DFT results

| Compound | Space group | System | Functional | Zero-phonon line (ZPL) for hole capture at q = 0 [eV] | Franck–Condon shift for hole capture at charge 0 [eV] | Mean phonon energy of the q → q + 1 hole-capture transition with q = 0 [meV] | Lower limit on the Huang–Rhys factor for hole capture by a center of charge 0 | Classical nonradiative hole-trapping barrier (defect charge 0 before capture) [eV] | Peak photon energy emitted if hole capture by the 0 charge state is radiative [eV] |
|---|---|---|---|---|---|---|---|---|---|
| BeGeN2 | I-42d | N vacancy (V_N) | r2SCAN with HSE06 band edges | 3.13 | 0.66 | 70 | 9.5 | 2.29 | 2.47 |